Q: What does HSE06 give for a Si vacancy near the interface of SiO2 on Si(111) (0.9 Å into the Si from interface 1, at a site bonded to 1 O + 3 Si) (remark: one site in one model; one charge is only metastable; includes a wider rearrangement of the stack; the carrier is trapped on other atoms nearby; its rebonding leaves an atom further out short of a bond; this method missed its lab check; includes rebonding)?
A: The vertical level above valence band of Si (charge -2 to -1) is 1.16 eV, the relaxation energy after the vertical transition (charge -2 to -1) is 0.46 eV and the mass-weighted displacement ΔQ between the charge states (-1/-2) is 12.9 amu^½ Å.

Q: What does HSE06 give for a silicon vacancy near the interface of HfO2/SiO2 on the (110) surface of Si (4.4 Å into the Si from interface 4, the lower (110) face of Si against SiO2, at a site bonded to 4 Si) (remark: one site in one model; a nearby site is lower; a lower state of another sort isn't counted; a broken-symmetry spin state; this method missed its lab check)?
A: The vertical level above valence band of Si (charge +1 to 0) is 0.28 eV, the relaxation energy after the vertical transition (charge +1 to 0) is 0.19 eV, the vertical level above valence band of Si (charge 0 to +1) is -0.08 eV, the relaxation energy after the vertical transition (charge 0 to +1) is 0.17 eV and the mass-weighted displacement ΔQ between the charge states (+1/0) is 2.2 amu^½ Å.

Task: estimate the HSE06 result for a vacant Si site near the boundary between Al2O3 and a Si(001) substrate (Al2O3/Si(001) interface 1 at the upper face of the Si, 8.6 Å deep in Si, site with Si coordination number 4) (remark: one site in one model; a nearby site is lower; a lower state of another sort isn't counted; this method missed its lab check).
Answer: vertical level above valence band of Si (charge +1 to 0) 0.34 eV, relaxation energy after the vertical transition (charge +1 to 0) 0.15 eV and mass-weighted displacement ΔQ between the charge states (+1/0) 5.9 amu^½ Å

Task: estimate the HSE06 result for a vacant Si site near the boundary between Si4O5N2 and a Si(001) substrate (d = 2.1 Å into Si from interface 1, 4 bonded Si neighbours) (remark: one site in one model; one charge is only metastable; this method missed its lab check).
Answer: vertical level above valence band of Si (charge -2 to -1) 1.05 eV, relaxation energy after the vertical transition (charge -2 to -1) 0.39 eV and mass-weighted displacement ΔQ between the charge states (-1/-2) 2.5 amu^½ Å